DFT results

[DD-RSH-CAM] CaHfPb2O6 (F-43m, No. 216): computed band gap = 5.15 eV
[MACE-MPA-0 (machine-learned potential)] Fe4PtPd (F-43m, No. 216), -1% axial strain in the [001] direction: volume = 13.1 Å³ per atom
[GAM] Fe6SnGe (P4/mmm, No. 123): energy of formation = -0.10 eV per atom
[DFT-r2SCAN] HfZrNi8As4 (Cmmm, No. 65), (100)-plane biaxial strain: +2%, cell clamped out of plane: computed band gap = 0.00 eV
[HSE06+D3(BJ)] C2N2Se3 (Pnma, No. 62), at p = 3 GPa: computed smallest direct gap = 2.775 eV
[DFT-r2SCAN] SrCu2O3 (Pmmn, No. 59), biaxially strained by +1.6% in the (010) plane: density of states within about 0.4 eV of the Fermi level = 0.295 states/eV per atom
[DFT-HSE06] Ga2PSb (P3m1): volume = 24.5 Å³ per atom
[r2SCAN+rVV10] ZrMoSe2Te2 (P2/m, No. 10): mean distance from the Mo site to its 6 nearest neighbours = 2.725 Å
[MGGAC] UCoP2 (P4/nmm, No. 129): net moment = 0.62 μB per atom
[DFT-r2SCAN] Li2Si3O7 (lithium trisilicate) (Pbcm, No. 57), +0.8% axial strain in the [100] direction: computed band gap = 5.99 eV
[DFT-PBEsol] CsHgTlCl6 (P312, No. 149): mean electron mass = 0.86 electron masses
[r2SCAN+D3(BJ)] MoReS4 (P-3m1): lattice constant a = 3.188 Å, lattice constant c = 24.23 Å, density = 6.392 g/cm³, mean distance to the nearest neighbour = 2.394 Å